First-principles data

Calculations on SrIrZnSn (R3m, #160) with r2SCAN yield an electrons per atom (filled shells, Sn 5p) of 3.3 and a band centre from the Fermi level (filled shells, Sn 5p) of -2.92 eV.
Calculations on Li3CuV4O12 (C2) with r2SCAN with spin–orbit coupling yield a valence spin splitting of 2 meV and a conduction spin splitting of 8 meV.
Calculations on ScMoO4Cl (C2/m, #12) with r2SCAN yield a field gradient Vzz (Sc) of -1.95 ×10²¹ V/m², a field gradient's asymmetry (Sc) of 0.28, a quadrupole coupling size (Sc) of 10.4 MHz, a highest NQR line (Sc) of 2.21 MHz, a field gradient Vzz (Mo) of 1.37 ×10²¹ V/m² and a field gradient's asymmetry (Mo) of 0.61.
Calculations on BaMg11 (I41/amd, #141) with r2SCAN yield a field gradient Vzz (Ba) of -0.68 ×10²¹ V/m², a field gradient's asymmetry (Ba) of 0.00, a quadrupole coupling size (Ba) of 3.86 MHz and a highest NQR line (Ba) of 1.93 MHz.